Computed values

amorphous SiO₂ with a surface OH density of 4.1 nm⁻², band of the symmetric C-H stretch of CH3 bonded to C (one mode per cell) at the reacting site after the step O-H* + Si(nPr)(OMe)3 → O-Si(nPr)(OMe)2* + MeOH, 1.5 nm² cell by DFT (PBEsol) (remark: one small patch, and a learned potential made the glass; the product may have lower forms) => mean bond distance of the stretching bonds 1.104 Å
the reaction AlH(CH3)2I* + Cu* → Al(CH3)2I* + CuH* on Al-terminated θ-CuAl2(001) by optB88-vdW//rev-vdW-DF2 (remark: this method puts whole depositions too far uphill; the surface itself rearranges) => ΔEr (each adsorbed species calculated separately) 0.03 eV
a-HfO₂ (6.7 OH/nm²), MoCl5 adsorbed on a full inhibitor layer of 3-hexyne (bound by hexyne + H* → C6H11*; 2.5 per nm²), less one molecule per cell,, 1.19 nm² cell by transition-state theory on rev-vdW-DF2//r²SCAN+rVV10 (remark: not checked against measurements; one patch of a glass that a learned potential made; with estimated vibrations) => Arrhenius activation energy of molecular desorption at 400 °C 1.06 eV, log10 of the molecular desorption rate constant in s⁻¹ at 250 °C 8.6, log10 of the molecular desorption rate constant in s⁻¹ at 400 °C 10.8, log10 of the molecular desorption rate constant in s⁻¹ at 550 °C 12.3
the reaction HCl* → Cl* + H* on Si-terminated CoSi2(111) precovered with 2.0 Co(Cp) per nm², 1.49 nm² cell by RPBE//rev-vdW-DF2 (remark: the barrier may be too low, as DFT didn't follow the whole path) => Ea from the adsorbed reactant 0.10 eV, reverse barrier referenced to the products adsorbed separately 1.01 eV